First-principles data

compound; symmetry; theory; heat of formation [eV per atom]
Sn₂Zn₂P₃Sb; C2, #5; r2SCAN+SOC; -0.20
Pb₅Sb₂OTe; P4/mmm, #123; DFT (PBEsol); -0.23
TiSHI; R3m, #160; PET-OMat-S+D3(BJ) (machine-learned potential); -0.95
MoTi₅; P-3m1, #164; r2SCAN+SOC; 0.04
LaScO3; R3c; DFT (r2SCAN); -3.82
Pb5GeSe6; C2/m; DFT (PBEsol); -0.47
MnTiF6; P-1; DFT (PBEsol); -3.02
Nb₃TaC₂Se₄; Cm, #8; HSE06+D3(BJ); -0.94